DFT results

AlHf3N [No. 63] / r²SCAN / compressive thermal stress along a per unit temperature rise in a fixed cell at 300 K: 3.0 MPa/K / thermal pressure coefficient along the b axis at 300 K: 3.5 MPa/K / ∂Pc/∂T at constant strain at 300 K: 3.3 MPa/K
Cr4CoMgO8 [No. 119], at 600 K / r2SCAN+U / a-axis phonon thermal conductivity κph: 20 W/m-K / κph ∥ b: 20 W/m-K / κL,c: 19 W/m-K